Simulation summary

The band of the bend of CH bonded to two C and Ru (mixed with the C-C stretch of CH bonded to two C and Ru; the 4th highest in wavenumber of 7 such; 2 modes per cell) at the reacting site after the step Ru(chd)(CO)3 → Ru(chd)(CO)2* + CO (chd = 1,3-cyclohexadiene) on hydroxylated (0001) surface of α-Al2O3 at a bridging OH coverage of 15.3 nm⁻² (cell area 1.4 nm²) was studied in r2SCAN+rVV10 (remark: such values missed their lab check in r2SCAN+rVV10; the product may have lower forms), where its lowest harmonic frequency in the band equals 1100 cm^-1 and its ω_harm (highest mode of the band) equals 1126 cm^-1.
The reaction (O)2InMe* + H2O → (O)2In(OH)* + CH4 (co-reactant's ligand exchange; following O-H* + InMe3 → O-InMe2* + CH4 and then O-H* + O-InMe2* → (O)2InMe* + CH4; the grafted In is bonded to three O of the surface) on OH-covered bixbyite In2O3(111), bridging OH site density 3.4 per nm² (1.78 nm² surface cell) was studied in transition-state theory on rev-vdW-DF2//r2SCAN+rVV10 (remark: r2SCAN+rVV10 missed its lab check on barriers; the barrier may be largely the molecule's release from another site), where its log10 k_ads→TS (k in s⁻¹) at 300 °C equals -0.7 and its log10 k_ads→TS (k in s⁻¹) at 400 °C equals 1.5.
S on O's site next to S on O's site in β-Ga2O3 [C2/m] (in its lowest form at each charge) was studied in DD-r2SCAN (remark: not checked against measurements), where its lowest eigenvalue of the elastic dipole tensor in charge state +2, with the Fermi level at the VBM (positive for lattice expansion) equals 13.2 eV, its intermediate principal value of the elastic dipole tensor (positive = expansive) for charge state +2, Fermi level at the VBM equals 25.7 eV and its elastic dipole tensor, max. principal value (q = +2, EF at VBM, > 0 for expansion) equals 36.7 eV.
Within PBE0-D3(BJ)/SMD//B3LYP-D4, the cleavage by OH⁻ with N(CH3)4⁺ of the Si–O bond of Si(NH2)(OH)2–OSiH3, a silicon oxynitride cluster, in aqueous medium (3 additional explicit water molecules, 1 M preassociated etchant, associative pathway) (remark: this method missed its lab check) is found to have a Gibbs free energy of the reactant complex relative to the separated reactants at 25 °C of -18.7 kJ mol⁻¹, a relative Gibbs energy of TS1 (Si-O formation, 25 °C, separated reactants taken as zero) of 40.7 kJ mol⁻¹, a Gibbs energy change from the separated reactants to the first intermediate (adduct) at 25 °C of 6.3 kJ mol⁻¹, a G(TS2) − G(separated reactants) for H transfer at 25 °C of 15.0 kJ mol⁻¹, a free energy of intermediate 2 (an adduct) with respect to the isolated reactants at 25 °C of -2.7 kJ mol⁻¹ and a relative Gibbs energy of intermediate 3 (adduct, 25 °C, separated reactants = 0) of -10.0 kJ mol⁻¹.
Within RPBE, the F-doped (21-31) twin boundary in hcp Ru (1.07 solute atoms/nm²) (remark: the same calculation in r2SCAN missed its lab check) is found to have a segregation energy at the most stable site, relative to the most stable site in bulk Ru (negative = bound) of -2.03 eV.
Within PBEsol ΔSCF on r2SCAN+rVV10 geometries, a Mo atom (in Cl2MoO2; bonded to 2 O and 2 Cl, and to Br of the surface) of reacted MoO2Cl2 (turned into BrCl2MoO2 (with Br from the slab, on Si)) on Si(100)-(2×1):Br with Br–Si–Si–Br dimers (coverage = 0.85/nm2) (remark: not checked against measurements; other products may be lower; less sure, as electrons probably drifted into a level that the hole pulls down; less sure for a transition metal in a compound) is found to have a Mo 3d5/2 XPS chemical shift vs. Mo bonded to 2 O and 2 Cl in MoO2Cl2 vapor of -2.95 eV.
Within rev-vdW-DF2//r2SCAN+rVV10, the reaction O(surface) + 2 HF(g) → 2 F(surface) + H2O(g) on restructured pre-fluorinated w-ZnO(10-10) carrying F, after O-to-F exchange of 2.2 O nm⁻² at 2 F per O removed (1.34 nm² surface cell) (remark: not checked against measurements; a rebuilt layer, which a real surface needn't reach) is found to have an avg. reaction energy, zero to current coverage of -0.70 eV.
The complex formed by C incorporated on the O sublattice and Nb incorporated on the Hf sublattice (C_O–Nb_Hf) in monoclinic HfO2 (charge +2, spin 1/2, on the O site with 3 Hf at a mean 2.08 Å, about C1 symmetry, nucleus: O with 3 Hf at 2.05 to 2.11 Å, 2.8 Å from the atom with the most spin) was studied in HSE, where its ¹⁷O Fermi contact term equals -7.52 MHz, its electron–nuclear dipolar coupling constant T for ¹⁷O (A∥ = A_iso + 2T) equals -2.91 MHz, its nuclear quadrupole coupling constant of ¹⁷O equals -0.81 MHz, its ηQ equals 0.54, its spin-up minus spin-down electron count in the atom's Voronoi cell equals 0.018 electrons and its l = 0 projected spin population in the atom's PAW sphere equals 0.001 electrons.
Within HSE06-D3(BJ) on r2SCAN+rVV10 geometries, one Se atom on free-standing monolayer 1H-WS2 with two S vacancies, one in each face and as close as they can be (remark: barely checked against measurements) is found to have an Eb (most stable site, vs. free atom, positive when bound) of 5.59 eV and a ΔE_trap at the deepest site (relative to a pristine-sheet adatom, negative if trapped) of -4.13 eV.
a vacancy of B beside O on N's site in free-standing monolayer h-BN was studied in r2SCAN+rVV10 (remark: the conduction band edge is a weakly bound state; such values missed their lab check), where its (0/-) charge transition level below the CBM equals 2.85 eV.
perovskite-type BaZrO3 incorporating 1 Al on the Zr sublattice and 1 H in the interstices per 8 formula units (most stable configuration found, fully relaxed, P1 symmetry, pseudocubic a ≤ b ≤ c, clamped single-domain values at 0 K) was studied in GGA-PBEsol (remark: the same calculation in r2SCAN+rVV10 missed its lab check; a very soft mode makes the permittivity uncertain along one axis; functionals disagree on whether it's polar; the cell is polar, so this may be a frozen ferroelectric's response), where its average static dielectric constant equals 48.5, its εa(0) equals 45.7, its static εr along b equals 47.2 and its static permittivity εc equals 52.6.
A Zn atom (bonded to 4 O; 2.21 Å from the defect) at an O vacancy (charge +2; the missing O was bonded to 1 In and 3 Zn; nearest metals Zn at 2.2 Å, Zn at 2.2 Å, Zn at 2.3 Å, In at 2.4 Å and Zn at 3.0 Å) in amorphous In-Ga-Zn oxide (In:Ga:Zn = 1:3:6) was studied in r²SCAN (remark: not checked against measurements; a learned potential made the glass; includes a lasting rearrangement of the glass; without the cell's charged background, about 0.2 eV higher per unit of positive charge; with the core hole its sign may differ), where its ΔEB(Zn 1s, initial state) with respect to the pristine-film Zn average equals 0.39 eV and its Zn 1s binding energy shift in the initial-state approximation, relative to the same atom without the defect equals 0.48 eV.
Within HSE, an interstitial H atom (H_i) in zircon-type ZrSiO4 (charge 0, spin 1/2, about C1 symmetry, nucleus: O with 1 Si at 1.61 Å and 2 Zr at 2.19 Å, 2.19 Å from the atom with the most spin) (remark: this charge is never the stable one) is found to have a smallest-magnitude principal value of the ¹⁷O hyperfine tensor of 0.85 MHz, a ¹⁷O HFC principal value Aii (second largest in magnitude) of 7.34 MHz, a principal component of A(¹⁷O) with the largest absolute value of 7.77 MHz and a core spin-polarisation contribution to A_iso(¹⁷O) of 0.93 MHz.
An O atom (neighbours Ga at 1.90 Å (which has 4 O), Ga at 1.92 Å (4 O), In at 2.08 Å (4 O); 2.44 Å from the defect) at an O vacancy (charge 0; the missing O was bonded to 3 Ga; nearest metals Ga at 1.4 Å, Ga at 1.7 Å, Ga at 2.0 Å, Ga at 3.3 Å and Ga at 3.7 Å) in amorphous phase of In-Ga-Zn-O with 1:4:1 cation stoichiometry (broadening width 1 eV, energies corrected to reproduce the experimental peak in ZnO) was studied in r2SCAN with a full core hole (remark: not checked against measurements; a learned potential made the glass; includes a lasting rearrangement of the glass), where its peak absorption cross section at the oxygen K edge (1st peak out of 4) equals 1.13 Mb, its O K-edge absorption cross section at the 2nd of 4 peaks equals 0.88 Mb, its absolute height of the 3rd of 4 oxygen K-edge absorption peaks equals 1.22 Mb and its absolute height of the 4th of 4 oxygen K-edge XAS peaks equals 0.38 Mb.
the abstraction SiCl(CH3)3(g) + SiCl3(g) → Si(CH3)3(g) + SiCl4(g) was studied in transition-state theory with Eckart tunneling on PW6B95-D3(BJ)//ωB97X-D3(BJ), where its log₁₀[k∞(100 °C)/(cm³ molec⁻¹ s⁻¹)] equals -26.2, its log₁₀[k∞(200 °C)/(cm³ molec⁻¹ s⁻¹)] equals -23.8, its log₁₀[k∞(300 °C)/(cm³ molec⁻¹ s⁻¹)] equals -22.2 and its log₁₀[k∞(400 °C)/(cm³ molec⁻¹ s⁻¹)] equals -21.1.
Within PBEsol (partly with r2SCAN force constants) + T-matrix, Cr incorporated on the In sublattice (Cr_In) in ZnInGaO4 [R3m] (ordered supercell, q = 0, 3 unpaired spins) (remark: not checked against measurements; leaves out scattering by the defect's spin or reorientation; the real, disordered material conducts heat much less well) is found to have a lowest resonance frequency of phonon scattering from scattering phase shifts, sharp and broad resonances alike of 3.9 THz.
The reaction Nb-O + H2S → Nb-SH + H-O of one molecule with one Nb-O bond in Nb2O5 in the amorphous state (for the bond with the lowest-energy transition state found) was studied in r2SCAN+rVV10 (remark: barely checked against measurements; a learned potential made the glass; probably about 0.2 eV too low, to judge by coupled cluster on molecules; the search is unsure in glasses with a metal; the molecule may have easier ways to react; the attacked bond doesn't fully break; a higher saddle may lie on the way), where its ΔE‡ relative to the molecule's lowest minimum beside the bond equals 0.23 eV.
the reaction Al(MeCp)I* → Al(MeCp)* + I* on Al-terminated D023-ZrAl3(110) was studied in harmonic transition-state theory on optB88-vdW//rev-vdW-DF2 (remark: the same calculation in rev-vdW-DF2 missed its lab check on barriers; no saddle was found on the path), where its common logarithm of the rate constant of the back reaction in s⁻¹ per site, at 300 °C and unit coverages equals 12.0.
Within collision-limit rate theory on ωB97M-V//ωB97X-D3(BJ), the gas-phase ligand exchange YCl3 + Al(C2H5)3 → Y(C2H5)Cl2 + Al(C2H5)2Cl (remark: not checked against measurements; no saddle was found, and the real rate may be far lower; the pair may be trapped as a complex) is found to have a log10 of an upper limit on the reaction probability per collision at 100 °C in the high-pressure limit of -6.0, a log10 of an upper limit on the reaction probability per collision at 200 °C in the high-pressure limit of -4.5, a log10 of an upper limit on the reaction probability per collision at 300 °C in the high-pressure limit of -3.6 and a log10 of an upper limit on the reaction probability per collision at 400 °C in the high-pressure limit of -2.9.
Within r2SCAN molecular dynamics, the recoil ejection of F from the surface of F-modified Mo(100) (20.2 F nm⁻² added to the bare surface) (single trajectory, topmost F bonded to 1 surface Mo atom and given 6.081 eV of kinetic energy along the outward normal, 0.79 nm² supercell, T = 0 K) is found to have a potential energy gained by the system at time 7.1 fs of 1.18 eV, a potential energy gained by the system at time 15.41 fs of 2.66 eV, a potential energy gained by the system at time 25.5 fs of 3.59 eV, a potential energy gained by the system at time 37.41 fs of 4.11 eV and a potential energy gained by the system at time 50.8 fs of 4.28 eV.
Within HSE06-D3(BJ)//r2SCAN+rVV10, the reaction S-H* + SiMe3(NMe2) → S-SiMe3* + HNMe2 (first ligand exchange) on zinc-blende ZnS(110) with 1 ML H2S relative to surface Zn, 1/3 ML of it dissociated into SH and H (1.22 nm² surface cell) (remark: not checked against measurements; a more strongly bound state lies off this path; the reference surface relaxed to a lower form) is found to have an energy of adsorption before reaction, with negative values for bound states of -0.53 eV.
In(CH3)2I + HI → In(CH3)I2 + CH4 (gas-phase protonolysis) was studied in CCSD(T)//ωB97X-D3(BJ), where its heat of reaction ΔH at 298 K equals -158.1 kJ mol⁻¹.
2H-CdS (P6₃mc) doped with Cl at 6.25% of the S sites (1.2×10²¹ Cl per cm³) (without spin-orbit coupling, r2SCAN+rVV10 cell size and shape kept as before doping, periodically spaced neutral dopants) was studied in LAK on r2SCAN geometries (remark: the same calculation in HSE06 missed its lab check), where its EF − EV equals 3.136 eV, its optical band gap widening equals 1.369 eV, its m*_opt (electrons) equals 0.516 m0 and its bare free-carrier plasmon energy equals 1.83 eV.
Au on Al's site in OsAl [Pm-3m] (rich limits set by the pure elements or spontaneous vacancies, ignoring other compounds) was studied in r²SCAN (remark: not checked against measurements), where its solution energy of Au under Os-rich conditions, relative to bulk Au equals 2.23 eV and its solution energy of Au under Al-rich conditions, relative to bulk Au equals 3.11 eV.